Simulation summary

With r²SCAN+rVV10, we obtain for CuCd3Br8 [C2/m] an area-normalized exfoliation energy of 12.9 meV/Å^2, an energy of exfoliation of 57 meV atom⁻¹, a depth of the monolayer valence band maximum below the vacuum level of 7.11 eV and an electron affinity (EA) of a single layer of 6.21 eV.
Calculations on a Si-on-Al substitution in Sr₃AlSb₃ [Cmce] with r²SCAN+rVV10 with HSE06 band edges yield a zero-phonon line energy E_ZPL for capture of a hole by the defect with charge 0 of 0.83 eV, an E_rel (h⁺ capture at q = 0) of 0.18 eV, a mean phonon energy of the q → q + 1 hole-capture transition with q = 0 of 17 meV, a S (Huang–Rhys, lower bound) for h⁺ capture at q = 0 of 10.4, a classical activation energy for non-radiative capture of a hole by the defect with charge 0 of 0.58 eV and a luminescence peak if a centre of charge 0 captures a hole radiatively of 0.65 eV.